Computed values

SiCl4 adsorbed on dried amorphous SiO2, with strained, exposed Si and 1.4 free OH per nm², coverage 0.69 per nm², intact / r2SCAN+rVV10 (remark: this method missed its lab check; one small patch, and a learned potential made the glass; the surface is metastable, as it has a lower form; at best metastable, as a reacted form is lower in r2SCAN+rVV10) / adsorbate binding energy Eb (more negative = stronger binding) -0.56 eV
Ga(tBu)3 adsorbed on hydroxylated α-Al2O3(0001), with 15.3 bridging OH per nm², adsorbed as the whole molecule, 0.73 per square nanometre / HSE06-D3//r2SCAN+rVV10 (remark: not checked against measurements) / adsorbate binding energy Eb (more negative = stronger binding) -1.08 eV
SiH₂I₂ on Si(111) whose top Si atoms each carry one CH₃, adsorbed as the whole molecule, 0.87 per square nanometre / rev-vdW-DF2//r2SCAN+rVV10 (remark: not checked against measurements) / adsorbate binding energy Eb (more negative = stronger binding) -0.32 eV